Computed values

Ni4 Pt1 (I4/m) (+2.4% biaxial strain parallel to (001), zero out-of-plane strain) was studied in MACE-MPA-0 (machine-learned potential), where its E(ε) − E(0) equals 18.21 meV per atom and its average in-plane stress (σ$_{xx}$ + σ$_{yy}$)/2 (tensile > 0) equals 9.510 GPa.
A sheet of InSiTe3 (-1.5% biaxial strain in its plane) was studied in DFT-PBEsol, where its E(ε) − E(0) equals 4.309 meV per atom and its average in-plane stress σ$_{2D}$ (+ tensile, − compressive) equals -1.102 N/m.
Within MACE-MPA-0 (machine-learned potential), Cl4 Li2 Mn1 (I$\bar{4}$2m) (biaxially strained by +2.4% in the (001) plane) is found to have an E(ε) − E(0) of 1.077 meV per atom and an average in-plane stress (σ$_{xx}$ + σ$_{yy}$)/2 (tensile > 0) of 0.267 GPa.
Within MACE-MPA-0 (machine-learned potential), Ag2 In1 S2 Se1 (Cc) (biaxially strained by +2% in the (001) plane) is found to have an E(ε) − E(0) of 4.174 meV per atom and an average in-plane stress (σ$_{xx}$ + σ$_{yy}$)/2 (tensile > 0) of 1.297 GPa.
Within DFT-PBEsol, Co3Pt (I4/mmm) (-4.5% uniaxial strain along [001], other dimensions held) is found to have an E(ε) − E(0) of 27.55 meV per atom and a σ (uniaxial, tension positive) of -17.25 GPa.
Au2 Nb1 (P6/mmm) (biaxially strained by -1.5% in the (11$\bar{2}$0) plane) was studied in PET-MAD-S 1.6 (machine-learned potential), where its E(ε) − E(0) equals 7.062 meV per atom and its average in-plane stress (σ$_{xx}$ + σ$_{yy}$)/2 (tensile > 0) equals -4.460 GPa.
Within DFT-PBEsol, Ge2 Pb2 Si1 (Cm) (-2% [100] uniaxial strain) is found to have an E(ε) − E(0) of 2.682 meV per atom and a σ (uniaxial, tension positive) of -1.445 GPa.
Within EAM (force field), Ag1 Au1 Mo16 (C2/m) (+1.6% [100] uniaxial strain) is found to have an E(ε) − E(0) of 3.441 meV per atom and a σ (uniaxial, tension positive) of 4.308 GPa.